Computed values

| compound | space group | theory | remark | Pugh ratio (K/G) | P-wave velocity V_P [km s⁻¹] | transverse sound velocity [km s⁻¹] | average speed of sound [km s⁻¹] | Debye temperature T_D [K] | κ_min [W/m·K] |
|---|---|---|---|---|---|---|---|---|---|
| Al₃GaBa | No. 107 | r²SCAN | metallic, and in good metals electrons carry most of the heat | 1.36 | 5.14 | 3.13 | 3.46 | 362 | 0.78 |